Relaxed structures from a DFT study of Zr on Al's site next to interstitial H in Al2O3 (R-3c)

They can include metastable forms, forms that only their symmetry keeps from distorting, and reference structures, such as a clean host or a free molecule. Many lattices were held, and may come from another functional. Learned potentials proposed many of the starting structures, and made any amorphous part.

A supercell with the defect (75 Al, 1 H, 114 O and 1 Zr atoms, charge +1, net moment 1 μB), relaxed in HSE06:
191
Lattice="4.7596 10.9917 -4.3321 7.1393 -9.6178 -4.3321 -11.8989 -1.374 -4.3321" pbc="T T T"
Al -0.004 0.003 -11.07
Al -0.003 -2.752 -10.582
Al -2.379 1.368 -10.584
Al 2.378 1.378 -10.58
O -3.102 -5.385 -9.753
O -3.11 -2.863 -9.753
O -0.925 -4.121 -9.746
O 1.651 -2.861 -9.749
O -0.728 -1.263 -9.747
O 4.032 -1.262 -9.748
O -3.298 -0.004 -9.745
O 1.454 0 -9.75
O 6.214 -0.001 -9.741
O -0.728 1.26 -9.745
O 4.029 1.26 -9.744
O -3.105 2.853 -9.74
O 1.651 2.86 -9.745
O -0.919 4.116 -9.748
O -3.099 5.371 -9.734
Al -4.733 -5.516 -8.909
Al -0.002 -5.495 -8.909
Al -2.376 -1.382 -8.911
Al 2.379 -1.373 -8.933
Al 7.14 -1.375 -8.908
Al -4.755 2.733 -8.893
Al 0.001 2.748 -8.907
Al 4.752 2.747 -8.909
Al -2.359 6.86 -8.882
Al -4.764 -8.244 -8.418
Al -2.379 -4.125 -8.43
Al 2.378 -4.128 -8.426
Al -4.723 0.011 -8.422
Al -0.008 0.004 -8.429
Al 4.761 0.002 -8.424
Al 9.512 0.002 -8.421
Al -2.377 4.115 -8.418
Al 2.377 4.122 -8.428
Al -4.759 8.244 -8.363
O -3.84 -9.608 -7.57
O -6.411 -8.363 -7.577
O -1.649 -8.354 -7.579
O -4.02 -6.764 -7.587
O 0.727 -6.755 -7.58
O -6.19 -5.524 -7.585
O -1.458 -5.496 -7.584
O 3.303 -5.496 -7.58
O -4.033 -4.238 -7.589
O 0.727 -4.233 -7.582
O 5.494 -4.239 -7.592
O -6.432 -2.63 -7.575
O -1.658 -2.641 -7.593
O 3.105 -2.632 -7.583
O 7.864 -2.635 -7.582
O -3.835 -1.382 -7.583
O 0.915 -1.378 -7.591
O 5.671 -1.376 -7.572
O 10.439 -1.372 -7.581
O -6.352 -0.086 -7.567
O -1.654 -0.112 -7.584
O 3.1 -0.112 -7.587
O 7.862 -0.116 -7.581
O -4.019 1.494 -7.579
O 0.729 1.485 -7.581
O 5.487 1.486 -7.581
O 10.248 1.484 -7.58
O -1.453 2.748 -7.58
O 8.062 2.734 -7.579
O -6.211 2.751 -7.577
O 3.301 2.753 -7.59
O -4.03 4.011 -7.578
O 0.729 4.01 -7.583
O 5.48 4.011 -7.583
O -6.418 5.601 -7.57
O -1.65 5.606 -7.578
O 3.105 5.609 -7.588
O -3.83 6.869 -7.571
O 0.914 6.865 -7.586
O -6.414 8.126 -7.573
O -1.64 8.129 -7.568
O -4.034 9.736 -7.571
Al -0.018 -2.753 -6.763
Al 4.762 -2.772 -6.771
Al 2.384 1.385 -6.76
Al -7.129 -6.889 -6.735
Al -2.377 -6.871 -6.74
Al 2.377 -6.869 -6.739
Al -4.752 -2.759 -6.738
Al 9.518 -2.744 -6.742
Al -7.132 1.394 -6.736
Al -2.375 1.375 -6.738
Al 7.137 1.371 -6.739
Al -4.761 5.491 -6.736
Al -0.001 5.495 -6.741
Al 4.747 5.496 -6.741
Al -2.375 9.619 -6.735
Al 2.376 -9.618 -6.251
Al -4.758 -5.505 -6.26
Al -0.005 -5.504 -6.267
Al 4.765 -5.511 -6.266
Al -2.394 -1.373 -6.268
Al 2.345 -1.368 -6.326
Al 7.144 -1.375 -6.265
Al -9.513 2.753 -6.263
Al -4.756 2.752 -6.251
Al -0.003 2.757 -6.266
Al 4.767 2.762 -6.267
Al 2.375 6.874 -6.262
Al -7.062 -1.313 -6.22
Al 7.153 6.77 -6.228
Al -2.375 6.869 -6.248
O 4.026 -9.73 -5.409
O 1.646 -8.136 -5.412
O 6.39 -8.108 -5.406
O -0.926 -6.87 -5.419
O 3.832 -6.872 -5.416
O -3.113 -5.613 -5.42
O 1.644 -5.62 -5.419
O 6.415 -5.607 -5.42
O -5.489 -4.011 -5.421
O -0.743 -4.019 -5.423
O 4.044 -4.012 -5.439
O -3.306 -2.753 -5.421
O 1.459 -2.762 -5.413
O 6.222 -2.753 -5.419
O -8.006 -2.704 -5.359
O -10.313 -1.457 -5.363
O -5.458 -1.479 -5.404
O -0.744 -1.493 -5.443
O 4.03 -1.455 -5.402
O -7.861 0.127 -5.401
O -3.107 0.118 -5.417
O 1.637 0.12 -5.413
O 6.423 0.112 -5.417
O -10.441 1.376 -5.421
O -5.678 1.38 -5.407
O -0.928 1.386 -5.419
O 3.839 1.394 -5.436
O -7.866 2.642 -5.417
O -3.108 2.641 -5.412
O 6.416 2.633 -5.416
O 1.651 2.654 -5.421
O -5.487 4.236 -5.411
O -0.727 4.237 -5.42
O 4.028 4.241 -5.42
O -3.303 5.498 -5.411
O 1.455 5.505 -5.42
O 6.208 5.466 -5.405
O -0.729 6.758 -5.411
O 4.032 6.759 -5.422
O 6.422 8.284 -5.363
O 1.648 8.356 -5.417
O 3.828 9.616 -5.411
Al 4.745 -8.241 -4.562
Al 2.394 -4.174 -4.59
Al -2.406 -4.134 -4.577
Al -9.522 0.023 -4.551
Al -4.748 0.013 -4.56
Al -0.048 0.01 -4.595
Al 4.806 0.067 -4.573
Al -2.376 4.127 -4.578
Al 2.383 4.153 -4.577
Al 4.743 8.231 -4.553
H 2.77 -1.415 -4.427
Al 2.371 -6.901 -4.09
Al -0.061 -2.795 -4.138
Al 4.846 -2.793 -4.119
Al -4.756 -2.744 -4.085
Al -7.134 1.379 -4.086
Al -2.398 1.394 -4.09
Al 2.368 1.459 -4.131
Al 0.003 5.498 -4.098
Al 4.761 5.492 -4.086
O -1.677 -2.868 -3.259
O 0.536 -1.27 -3.277
O -1.646 2.865 -3.251
O 3.116 2.894 -3.256
O 0.926 4.126 -3.255
O 3.108 5.397 -3.255
O 3.103 -5.445 -3.238
O 0.938 -4.11 -3.246
O 3.232 -3.049 -3.248
O -4.034 -1.259 -3.245
O -6.216 0 -3.245
O -1.499 0.032 -3.24
O 3.401 0.203 -3.246
O 0.732 1.247 -3.244
O -4.04 1.267 -3.246
Zr 2.381 -1.375 -2.535
Al -2.395 -1.376 -2.408
Al 0.006 2.761 -2.408
Al -0.088 0.042 -1.901
